Compound & Symmetry & Case & Theory & Remark & Result \\
\hline
Ca2GdTaO6 (001) & P21/c, #14 & - & band alignment (HSE06, as a correction to r2SCAN) & from the mean of two faces 1.0 eV apart; about 0.8 eV less on a face of like energy & HSE06 conduction band offset relative to GaAs 3.24 eV \\
cubic pyrochlore calcium pyrotantalate (211) & - & against: GaAs & band alignment (HSE06, as a correction to r2SCAN) & a learned potential puts a cut that couldn't be used 0.17 J/m² lower & HSE06 conduction band offset relative to GaAs 2.01 eV; valence-band discontinuity ΔE_v seen by holes from GaAs (HSE06 hybrid functional) 0.42 eV; lower of the electron and hole barriers from GaAs (HSE06, most stable facet) 0.42 eV \\
CaNdNiTaO6 & P-1 & (011) surface & band alignment (HSE06, as a correction to r2SCAN+U) & about 1.7 eV less on a face of like energy; 4f levels left out & HSE06 conduction band offset relative to GaAs 3.33 eV \\
Ca3MoO6 & R3 & (11-20) surface, against: GaAs & band alignment (HSE06, as a correction to r2SCAN+U) & a learned potential puts a cut that couldn't be used 0.14 J/m² lower & HSE06 conduction band offset relative to GaAs 0.76 eV; valence-band discontinuity ΔE_v seen by holes from GaAs (HSE06 hybrid functional) 2.01 eV; lower of the electron and hole barriers from GaAs (HSE06, most stable facet) 0.76 eV \\